DFT results

HfSr/a-Al₂O₃ was studied in r2SCAN with HSE06 band edges (remark: a learned potential made the glass; doubtful), where its hole barrier equals 5.10 eV. Fm-3m ZrO2(110) on Pnma Sr3GeO(100) was studied in r2SCAN+rVV10 with HSE06 band edges, where its valence offset (film less substrate) equals -4.53 eV and its conduction offset (film less substrate) equals -0.195 eV.